First-principles data

Task: estimate the r2SCAN result for ScPt2 intermetallic (Fddd, no. 70).
Answer: cell length a 5.606 Å, b-axis length 5.607 Å and lattice parameter c 24.90 Å

Q: What does RS-DDH give for a neutral gallium monovacancy (site 2 of 8) in Ga8P7As (P1, no. 1) (32-atom cell) (remark: doubtful)?
A: The total spin magnetic moment of the cell is 0.500 μB and the largest atomic spin magnetic moment is 0.225 μB.